Simulation summary

| Formula | Space group | Theory | Remark | Highest phonon wavenumber at q = 0 (without LO–TO splitting) [cm⁻¹] |
|---|---|---|---|---|
| CuPtSrZn | #160 | DFT (PBEsol) | without LO-TO splitting | 227 |
| Ag3TaS3Se | R3m | PET-OMat-S (machine-learned potential) | without LO-TO splitting | 384 |